Hf1 Ni3 Pt3 Ti1 (space group Fmmm, orthorhombic) by BEEF-vdW (remark: doubtful: the average over energy may be far from the value at the Fermi level itself, and can even change the other way) => density of states within about 0.4 eV of the Fermi level 0.571 states/eV per atom